Task: estimate the PBE0-D3(BJ)/SMD//B3LYP-D4 with no outer waters result for the aqueous conversion of [Zr(C2O4)2(OH)(H2O)3]⁻ (dodecahedral, singlet, ligand bound by 4 carboxyl O) to [Zr(C2O4)2(OH)(H2O)2]⁻ (pentagonal bipyramidal, singlet, ligand bound by 4 carboxyl O) (balanced by liquid water; ligand, in any protonation state: oxalate) (remark: not checked against measurements).
Answer: ΔG⦵ at 25 °C -19.6 kJ/mol

Task: estimate the r²SCAN-D4/SMD//B3LYP-D4 with no outer waters result for the aqueous conversion of [Nb(C6H4O2)(C6H5O2)(OH)2(H2O)] (distorted octahedral, singlet, ligand bound by 3 phenolic O, protonated at phenolic O) to [Nb(C6H4O2)2(OH)(H2O)2] (pentagonal bipyramidal, singlet, ligand bound by 4 phenolic O) (balanced by liquid water; ligand, in any protonation state: catecholate) (remark: not checked against measurements).
Answer: ΔG⦵ at 25 °C 2.9 kJ/mol

Task: estimate the PBE0-D3(BJ)/SMD//B3LYP-D4 with no outer waters result for the aqueous conversion of [Mn(C2O4)(OH)(H2O)3]⁻ (octahedral, sextet, ligand bound by 2 carboxyl O) to [Mn(C2O4)(OH)(H2O)]⁻ (tetrahedral, sextet, ligand bound by 2 carboxyl O) (balanced by liquid water; ligand, in any protonation state: oxalate) (remark: not checked against measurements).
Answer: ΔG⦵ at 25 °C -1.1 kJ/mol

Q: What does ωB97M-V/SMD//B3LYP-D4 with 12 explicit outer waters and a learned potential's vibrations give for the aqueous conversion of [Co(C10H13N2O8)(H2O)]⁻ (octahedral, quartet, ligand bound by 2 amine N and 3 carboxyl O, protonated at carboxyl O) to [Co(C10H13N2O8)(H2O)]⁻ (pentagonal bipyramidal, quartet, ligand bound by 2 amine N and 4 carboxyl O, protonated at carboxyl O) (ligand, in any protonation state: ethylenediaminetetraacetate) (remark: not checked against measurements; unsure by about 10 kJ/mol)?
A: The ΔG⦵ at 25 °C is 14.0 kJ/mol.

Q: What does r²SCAN-D4/SMD//B3LYP-D4 with no outer waters give for the aqueous conversion of [Fe(C2O4)(OH)(H2O)3]⁻ (octahedral, quintet, ligand bound by 2 carboxyl O) to [Fe(C2O4)(OH)(H2O)2]⁻ (trigonal bipyramidal, quintet, ligand bound by 2 carboxyl O) (balanced by liquid water; ligand, in any protonation state: oxalate) (remark: not checked against measurements)?
A: The ΔG⦵ at 25 °C is -3.4 kJ/mol.

Task: estimate the ωB97M-V/SMD//B3LYP-D4 with no outer waters result for the aqueous conversion of [Pt(C2H6NO)(OH)3(H2O)] (octahedral, singlet, ligand bound by 1 alcohol O and 1 amine N) to [Pt(C2H7NO)(OH)4(H2O)] (octahedral, singlet, ligand bound by 1 amine N, protonated at alcohol O) (balanced by liquid water; ligand, in any protonation state: ethanolamine) (remark: not checked against measurements).
Answer: ΔG⦵ at 25 °C 11.4 kJ/mol

Q: What does LC-ωPBE-D3(BJ)/SMD//B3LYP-D4 with no outer waters give for the aqueous conversion of [Cd(C2H7NO)2(H2O)2]²⁺ (distorted octahedral, singlet, ligand bound by 2 alcohol OH and 2 amine N, protonated at coordinated alcohol O ×2) to [Cd(C2H7NO)2(H2O)3]²⁺ (octahedral, singlet, ligand bound by 1 alcohol OH and 2 amine N, protonated at alcohol O and coordinated alcohol O) (balanced by liquid water; ligand, in any protonation state: ethanolamine) (remark: not checked against measurements)?
A: The ΔG⦵ at 25 °C is 19.0 kJ/mol.

Q: What does ωB97M-V/SMD//B3LYP-D4 with no outer waters give for the aqueous conversion of [Ti(C2O4)(H2O)4]⁺ (octahedral, doublet, ligand bound by 2 carboxyl O) to [Ti(C2HO4)(OH)(H2O)4]⁺ (octahedral, doublet, ligand bound by 1 carboxyl O, protonated at carboxyl O) (balanced by liquid water; ligand, in any protonation state: oxalate) (remark: not checked against measurements)?
A: The ΔG⦵ at 25 °C is 29.2 kJ/mol.

Q: What does LC-ωPBE-D3(BJ)/SMD//B3LYP-D4 with no outer waters give for the aqueous conversion of [Ba(HO2)(OH)(H2O)6] (distorted square antiprismatic, singlet, ligand bound by 1 OH, protonated at coordinated O) to [Ba(HO2)(OH)(H2O)4] (capped trigonal prismatic, singlet, ligand bound by 1 O and 1 OH, protonated at coordinated O) (balanced by liquid water; ligand, in any protonation state: peroxide) (remark: not checked against measurements)?
A: The ΔG⦵ at 25 °C is -9.5 kJ/mol.

Task: estimate the LC-ωPBE-D3(BJ)/SMD//B3LYP-D4 with no outer waters result for the aqueous conversion of [VF3(OH)(H2O)2]⁻ (distorted octahedral, triplet) to [VF3(OH)]⁻ (tetrahedral, triplet) (balanced by liquid water) (remark: not checked against measurements).
Answer: ΔG⦵ at 25 °C 2.0 kJ/mol

Task: estimate the ωB97M-V/SMD//B3LYP-D4 with no outer waters result for the aqueous conversion of [Mg(C4H5O6)(H2O)5]⁺ (octahedral, singlet, ligand bound by 1 carboxyl O, protonated at alcohol O ×2 and carboxyl O) to [Mg(C4H5O6)(H2O)3]⁺ (octahedral, singlet, ligand bound by 1 alcohol OH and 2 carboxyl O, protonated at alcohol O, carboxyl O and coordinated alcohol O) (balanced by liquid water; ligand, in any protonation state: L-tartrate) (remark: not checked against measurements).
Answer: ΔG⦵ at 25 °C 0.1 kJ/mol

Q: What does LC-ωPBE-D3(BJ)/SMD//B3LYP-D4 with no outer waters give for the aqueous conversion of [Pt(C3H3O4)(H2O)3]⁺ (square planar, singlet, ligand bound by 1 carboxyl O, protonated at carboxyl O) to [Pt(C3H3O4)(H2O)2]⁺ (square planar, singlet, ligand bound by 2 carboxyl O, protonated at carboxyl O) (balanced by liquid water; ligand, in any protonation state: malonate) (remark: not checked against measurements)?
A: The ΔG⦵ at 25 °C is 0.1 kJ/mol.

Q: What does r²SCAN-D4/SMD//B3LYP-D4 with no outer waters give for the aqueous conversion of [Bi(C2H4NO2)2(H2O)3]⁺ (roughly pentagonal bipyramidal, singlet, ligand bound by 2 amine N and 2 carboxyl O) to [Bi(C2H4NO2)(C2H5NO2)(OH)(H2O)3]⁺ (pentagonal bipyramidal, singlet, ligand bound by 1 amine N and 2 carboxyl O, protonated at amine N) (balanced by liquid water; ligand, in any protonation state: glycinate) (remark: not checked against measurements)?
A: The ΔG⦵ at 25 °C is 6.6 kJ/mol.

Q: What does LC-ωPBE-D3(BJ)/SMD//B3LYP-D4 with no outer waters give for the aqueous conversion of [Hg(SO4)2(H2O)4]²⁻ (octahedral, singlet, ligand bound by 2 sulfuryl O) to [Hg(SO4)2(H2O)3]²⁻ (square pyramidal, singlet, ligand bound by 2 sulfuryl O) (balanced by liquid water; ligand, in any protonation state: sulfate) (remark: not checked against measurements)?
A: The ΔG⦵ at 25 °C is -14.2 kJ/mol.

Task: estimate the PBE0-D3(BJ)/SMD//B3LYP-D4 with no outer waters result for the aqueous conversion of [Ce(C7H4O3)(H2O)6]⁺ (square antiprismatic, doublet, ligand bound by 1 carboxyl O and 1 phenolic O) to [Ce(C7H4O3)(H2O)5]⁺ (capped trigonal prismatic, doublet, ligand bound by 1 carboxyl O and 1 phenolic O) (balanced by liquid water; ligand, in any protonation state: salicylate) (remark: not checked against measurements).
Answer: ΔG⦵ at 25 °C -5.4 kJ/mol

Q: What does ωB97M-V/SMD//B3LYP-D4 with no outer waters give for the aqueous conversion of [TiCl4(OH)(H2O)]²⁻ (octahedral, doublet) to [TiCl4(OH)]²⁻ (trigonal bipyramidal, doublet) (reaction balanced with liquid water) (remark: not checked against measurements)?
A: The ΔG⦵ at 25 °C is 7.0 kJ/mol.

Task: estimate the LC-ωPBE-D3(BJ)/SMD//B3LYP-D4 with no outer waters result for the aqueous conversion of [CoI2(H2O)4] (octahedral, quartet) to [CoI2(H2O)3] (trigonal bipyramidal, quartet) (reaction balanced with liquid water) (remark: not checked against measurements).
Answer: ΔG⦵ at 25 °C -2.2 kJ/mol

Q: What does LC-ωPBE-D3(BJ)/SMD//B3LYP-D4 with no outer waters give for the aqueous conversion of [CuF2(H2O)4]⁺ (octahedral, triplet) to [CuF2(H2O)3]⁺ (square pyramidal, singlet) (reaction balanced with liquid water) (remark: not checked against measurements)?
A: The ΔG⦵ at 25 °C is 32.6 kJ/mol.

Q: What does r²SCAN-D4/SMD//B3LYP-D4 with no outer waters give for the aqueous conversion of [ReO3(H2PO4)(H2O)2] (distorted octahedral, singlet, ligand bound by 1 phosphoryl O, protonated at phosphoryl O ×2) to [ReO3(H3PO4)(OH)] (trigonal bipyramidal, singlet, ligand bound by 1 phosphoryl O, protonated at phosphoryl O ×3) (balanced by liquid water; ligand, in any protonation state: phosphate) (remark: not checked against measurements)?
A: The ΔG⦵ at 25 °C is 0.2 kJ/mol.

Task: estimate the ωB97M-V/SMD//B3LYP-D4 with no outer waters result for the aqueous conversion of [Ce(C5H7O2)(OH)(H2O)6]²⁺ (tricapped trigonal prismatic, singlet, ligand bound by 2 carbonyl O) to [Ce(C5H7O2)(OH)(H2O)4]²⁺ (capped trigonal prismatic, singlet, ligand bound by 2 carbonyl O) (balanced by liquid water; ligand, in any protonation state: acetylacetonate) (remark: not checked against measurements).
Answer: ΔG⦵ at 25 °C -3.4 kJ/mol

Task: estimate the LC-ωPBE-D3(BJ)/SMD//B3LYP-D4 with no outer waters result for the aqueous conversion of [Fe(NO3)(OH)(H2O)4] (octahedral, quintet, ligand bound by 1 O) to [Fe(NO3)(OH)(H2O)2] (trigonal bipyramidal, quintet, ligand bound by 2 O) (balanced by liquid water; ligand, in any protonation state: nitrate) (remark: not checked against measurements).
Answer: ΔG⦵ at 25 °C -10.8 kJ/mol